First-principles data

formula  symmetry  case  functional  result
AlNi  Pm-3m  step running parallel to [011] on Al-terminated (100) terraces, unreconstructed, one layer high, from the vicinal (6 -1 1) surface with terraces 12.2 Å wide, second lowest-energy edge termination in PBEsol at midway chemical potentials, whose least coordinated atom is Al with 6 neighbours, stoichiometric, for the Al atom with 13 neighbours within 2.98 Å  PBEsol  outward displacement from the bulk site (normal to the vicinal surface) -0.06 Å; mean change in its bond lengths from the bulk -0.9 %
Mo  Im-3m  step running along the [001] direction on the (110) facet, unreconstructed, one layer high, from the vicinal (310) surface with terraces 4.4 Å wide, for the Mo atom with 13 neighbours within 3.25 Å  PBEsol  outward displacement from the bulk site (normal to the vicinal surface) 0.03 Å; mean change in its bond lengths from the bulk -0.5 %; centre of its occupied d states (relative to the Fermi level) -2.92 eV
Cu  Fm-3m  kink in the A-type step on the (111) surface, unreconstructed, from the vicinal (15 13 23) surface with kinks 11.4 Å apart and terraces 8.3 Å wide, mean over the Cu atoms with 10 neighbours within 3.03 Å  PBEsol  outward displacement from the bulk site (normal to the vicinal surface) 0.05 Å; mean change in its bond lengths from the bulk 0.0 %; centre of its occupied d states (relative to the Fermi level) -2.67 eV
Ru  P63/mmc  step along [-12-10] on the (10-10) surface, unreconstructed, terrace ending in a close pair of planes, one layer high, from the vicinal (20-21) surface with terraces 8.5 Å wide, second lowest-energy edge termination in PBEsol, whose least coordinated atom is Ru with 6 neighbours, for the Ru atom with 6 neighbours within 3.15 Å  PBEsol  outward displacement from the bulk site (normal to the vicinal surface) -0.23 Å; mean change in its bond lengths from the bulk -4.0 %; centre of its occupied d states (relative to the Fermi level) -2.45 eV
Al  Fm-3m  open [11-2] step on the (111) surface, unreconstructed, one layer high, from the vicinal (243) surface with terraces 8.5 Å wide, mean over the Al atoms with 9 neighbours within 3.41 Å  PBEsol  outward displacement from the bulk site (normal to the vicinal surface) 0.01 Å; mean change in its bond lengths from the bulk -0.5 %
Pb  Fm-3m  A step (close-packed, with a square microfacet) on the (111) surface, unreconstructed, one layer high, from the vicinal (223) surface with terraces 14.1 Å wide, for the Pb atom with 7 neighbours within 4.18 Å  PBEsol  outward displacement from the bulk site (normal to the vicinal surface) -0.25 Å; mean change in its bond lengths from the bulk -3.0 %
WSi2  I4/mmm  (100) surface, C11b structure, 16.1 Å slab, relaxed in the 1×1 cell, cut between atomic planes 1.61 Å apart, with W and Si outermost on both sides, for the W atom 1.93 Å below the outermost atom  r2SCAN  outward displacement from the bulk site 0.02 Å; lateral displacement from the bulk site 0.01 Å; Bader charge 0.20 e; shortest W-Si distance 2.575 Å